Simulation summary

| Crystal | Symmetry | System | Functional | Result |
|---|---|---|---|---|
| MgAl | R-3m | (10-10) surface, 5.3 Å film | PBEsol | vacuum work function 3.95 eV |
| Sn₂Ge₂S₅Se₃ | #8 | - | PBEsol | excess enthalpy over a mechanical mixture of Cm Sn₄S₅Se₃ and Cm Ge₄S₅Se₃ 11.23 meV per atom |
| BaNi₂As₂(110) surface | #12 | 11.8 Å film | PBE | vacuum work function 4.12 eV |
| TeS₃ | #229 | tellurium-site phosphorus, 1 in 8 | LDA | mean density of states in a window of roughly ±0.4 eV centred on E_F 0.524 states/eV per atom |
| GeSi₃ | #156 | - | PBEsol | formation energy from the elements 0.03 eV atom⁻¹ |
| ZrTi₃Si₄ | #6 | - | PET-OMAD-S (machine-learned potential) | bulk elastic modulus 143 GPa |
| TiCoCuAl | Pmm2 | (110) surface, 6.5 Å film | EAM (force field) | surface energy σ 1.37 J/m2 |
| B27 TiSi | - | neutral carbon interstitial, 32-atom cell | r2SCAN | mean density of states in a window of roughly ±0.4 eV centred on E_F 0.398 states/eV per atom |